Computed values

formula  space group  theory  reflectance (450 nm) [%]  reflectance (550 nm) [%]  reflectance (633 nm) [%]  reflectance (650 nm) [%]
Y2PdIn intermetallic  P4/mmm  r2SCAN  36  43  45  46
Cu2PdAlSe4 (copper palladium aluminum selenide)  I-42m  r2SCAN  7  10  60  62
Ba3Zn2Ge4 (barium zinc germanide)  C2/m  r2SCAN  41  44  43  43
Sc2HfCu4Si4 (scandium hafnium copper silicide)  Immm  r2SCAN  49  51  47  46
Sc3CSe2  Immm  r2SCAN  35  34  31  30
IrPd3B2  Pm  r2SCAN  43  49  51  51
LaSc2Ga6 intermetallic  P6/mmm  r2SCAN  45  49  52  52
ordered CuGa0.5Al0.5  Pmmn  r2SCAN  74  72  69  69
Mg2Ag5Au5 intermetallic  C2/m  r2SCAN  59  79  88  88
Ca2Ru2BP2  C2/m  r2SCAN  41  37  39  38
CaAgSn2  I4/mmm  r2SCAN  74  73  76  76
BaPd2InGe (barium palladium indium germanide)  P4/nmm  r2SCAN  36  63  61  61
Ca2HfNbAs4 (calcium hafnium niobium arsenide)  P2/m  r2SCAN  33  34  37  37
Cs2Au3Tl  Pmma  r2SCAN  46  47  47  47
Pt2PdIn intermetallic  P4/mmm  r2SCAN  61  63  65  65
Cu15ZnAl4 intermetallic  P4/mmm  r2SCAN  49  43  90  91